## intermetallic TiCoPtCu in #47
r²SCAN results
reflectance at a wavelength of 450 nm: 63 %
reflectance at a wavelength of 550 nm: 66 %
reflectance at a wavelength of 633 nm: 65 %
reflectance at a wavelength of 650 nm: 65 %

## MgCdTe2 (magnesium cadmium telluride) in #122
r2SCAN+rVV10 results
stiffness coefficient c11: 50.6 GPa
stiffness coefficient c12: 35.1 GPa
stiffness coefficient c13: 35.2 GPa
stiffness coefficient c33: 51.3 GPa
stiffness coefficient c44: 18.9 GPa
stiffness coefficient c66: 18.8 GPa